## pyrite-type PtN2, Ir_Pt center, 1 of 8 replaced
HSE06 results
calculated largest spacing between adjacent energy levels near the Fermi level: 1.895 eV
calculated E_gap (HOMO-LUMO): 0.000 eV

## ordered AlAs0.75P0.25 (Pm-3m)
GFN1-xTB (tight binding) results
atomic volume: 16.6 A^3/atom

## Ga3N2P (Cmc21), (110) surface, 10.2 Å film
TASK results
ionisation energy: 5.93 eV

## gamma-InSe, Re_In center (site 2 of 2), 1 of 14 replaced
PBEsol results
calculated E_gap (HOMO-LUMO): 0.147 eV

## ordered AlAs0.5Sb0.5 (R-3m), (010) facet, slab thickness = 5.7 Å
optB88-vdW results
workfunction: 4.21 eV

## La4 Lu1 O9 Sc1 (Cm), Cl_O center (site 1 of 9), 1 of 18 replaced
PBEsol results
net magnetic moment of the simulation cell (spin only): 1 Bohr magnetons

## Li2MgTiO4 (I-4m2), neutral Ti-on-Mg antisite, 40-atom cell, from the pure elements
LDA results
remark: doubtful: it includes the strain energy of another functional's geometry
defect formation enthalpy ΔHf: -0.82 eV

## C1 Mo2 (Pbcn)
TPSS results
mean density of states in a window of roughly ±0.4 eV centred on EF: 0.569 states/eV per atom